{"formula": "NiAs-type aluminum monophosphide", "sg": "P6_3/mmc", "case": "Ru_Al center, 1 out of 18", "xc": "r2SCAN", "substitution energy E_sub [eV]": 0.1}
{"formula": "wurtzite-stannite Cu2HgSiS4", "case": "Zn_Hg center, 1 out of 4", "xc": "PBEsol", "substitution energy E_sub [eV]": -1.1}
{"formula": "Sc2Ir3Rh3B4", "sg": "P2/m", "case": "Pt substituting for Ir (site 1 of 2), 1 in 6", "xc": "PET-OMat-S (machine-learned potential)", "substitution energy E_sub [eV]": 0.3}
{"formula": "Zn4S2SeTe", "sg": "P-4m2", "case": "As_S center, 1 out of 8", "xc": "r2SCAN", "substitution energy E_sub [eV]": 2.2}
{"formula": "LuAlO3 (lutetium orthoaluminate)", "sg": "Imma", "case": "Si_Al center, 1 out of 8", "xc": "r2SCAN", "substitution energy E_sub [eV]": 4.3}
{"formula": "Cu2CdSnS2Se2", "sg": "Fmm2", "case": "Pb_Sn center, 1 out of 4", "xc": "rMS-RPBEl", "remark": "doubtful: it includes the strain energy of another functional's geometry", "substitution energy E_sub [eV]": 0.7}
{"formula": "WMo5Al2", "sg": "P-4m2", "case": "Mn_W center, 1 out of 4", "xc": "SevenNet-0 (machine-learned potential)", "substitution energy E_sub [eV]": 0.3}
{"formula": "V4ZnGeC2", "sg": "P-6m2", "case": "N substituting for C, 1 in 8", "xc": "SevenNet-0 (machine-learned potential)", "substitution energy E_sub [eV]": -0.9}
{"formula": "ScSiGeTaO8", "sg": "I-4m2", "case": "Zr_Ta center, 1 out of 4", "xc": "PBEsol", "substitution energy E_sub [eV]": 0.4}
{"formula": "Nb3Ir", "sg": "Pm-3n", "case": "vanadium atom occupying an Ir lattice site, 1 out of 8", "xc": "PBEsol", "remark": "doubtful", "substitution energy E_sub [eV]": 1.6}
{"formula": "Sr7Ag3", "sg": "P6_3mc", "case": "In_Ag center, 1 out of 12", "xc": "PET-OMat-S (machine-learned potential)", "substitution energy E_sub [eV]": -0.1}
{"formula": "Ga2AlBN4", "sg": "P-42m", "case": "Si substituting for B, 1 in 4", "xc": "r2SCAN", "substitution energy E_sub [eV]": 0.7}
{"formula": "In2Ga3AlSb6", "sg": "P-4m2", "case": "Ge substituting for Sb (site 1 of 3), 1 in 12", "xc": "MACE-MPA-0 (machine-learned potential)", "substitution energy E_sub [eV]": 0.7}
{"formula": "Ba2AgIn2", "sg": "C2/m", "case": "Mg_In center (3-fold site), 1 out of 12", "xc": "PBEsol", "substitution energy E_sub [eV]": 0.7}
{"formula": "La2Zn3GaGe4", "sg": "C222", "case": "K_La center, 1 out of 6", "xc": "GAM", "remark": "doubtful: it includes the strain energy of another functional's geometry", "substitution energy E_sub [eV]": 1.6}
{"formula": "Ru2Cl5Br", "sg": "Amm2", "case": "Te_Cl center (site 1 of 3), 1 out of 20", "xc": "HSE06+D3(BJ)", "remark": "doubtful: it includes the strain energy of another functional's geometry", "substitution energy E_sub [eV]": 0.8}
{"formula": "GdB4 (gadolinium tetraboride)", "sg": "P4/mbm", "case": "Ga_B center (site 3 of 3), 1 out of 32", "xc": "GAM", "remark": "doubtful: it includes the strain energy of another functional's geometry", "substitution energy E_sub [eV]": 3.2}
{"formula": "paolovite (Pd2Sn)", "case": "Pb_Sn center, 1 out of 8", "xc": "LDA", "remark": "doubtful: it includes the strain energy of another functional's geometry", "substitution energy E_sub [eV]": 1.0}
{"formula": "Hf3ZrS7Te", "sg": "P3m1", "case": "Y_Zr center, 1 out of 4", "xc": "rVV10", "substitution energy E_sub [eV]": -0.4}
{"formula": "PbSnSeTe", "sg": "R-3m", "case": "Br_Te center (next to 6 Sn), 1 out of 8", "xc": "TPSS", "remark": "doubtful: it includes the strain energy of another functional's geometry", "substitution energy E_sub [eV]": 0.0}
{"formula": "BaRuO4", "sg": "P2_1/c", "case": "F_O center (site 4 of 4), 1 out of 16", "xc": "r2SCAN", "substitution energy E_sub [eV]": -0.8}
{"formula": "Pd5AuIn3", "sg": "P6_3/mcm", "case": "Li_Pd center (14-fold site), 1 out of 20", "xc": "r2SCAN", "substitution energy E_sub [eV]": -0.1}
{"formula": "Ag2SnTiS4", "sg": "Pmn2_1", "case": "Bi_Sn center, 1 out of 4", "xc": "r2SCAN+rVV10", "substitution energy E_sub [eV]": 0.9}
{"formula": "SiO2 (silicon(IV) oxide)", "sg": "P6_322", "case": "Se_Si center, 1 out of 12", "xc": "HSE06", "remark": "doubtful: it includes the strain energy of another functional's geometry", "substitution energy E_sub [eV]": 9.4}